compound & case & functional & remark & O 1s BE shift (initial state only) vs. mean O BE of the defect-free film [eV] & O 1s binding energy shift in the initial-state approximation, relative to the same atom without the defect [eV] \\
\hline
amorphous InGaZnO4 of low density (5.24 g/cm³) & O atom (bonded to 2 In and 2 Zn; 3.90 Å from the defect) at interstitial H (charge +1; as a hydroxyl; nearest metals Zn at 2.5 Å, Zn at 2.5 Å, In at 2.8 Å, In at 2.8 Å and Ga at 2.9 Å) & DFT (r2SCAN) & not checked against measurements; a learned potential made the glass; includes a lasting rearrangement of the glass; without the cell's charged background, about 0.2 eV higher per unit of positive charge; with the core hole its sign may differ & -0.22 & 0.14 \\